DFT results

| crystal | system | functional | remark | shortest Zn-Zn distance within the cluster [Å] | shortest distance to a surface H atom [Å] | net Bader charge on the cluster [e] | net Hirshfeld spin moment on the cluster [μB] | adhesion energy against the free cluster frozen in this shape (positive if bound) [eV] |
|---|---|---|---|---|---|---|---|---|
| a 2-atom Zn cluster on α-cristobalite SiO2(101) with 2.4 OSiMe3 and 2.4 OH per nm² | lowest heaped or upright form | r2SCAN+rVV10 | may include a change of the surface itself; an atom lies within the surface | 2.79 | 2.47 | 0.12 | 0.0 | 0.40 |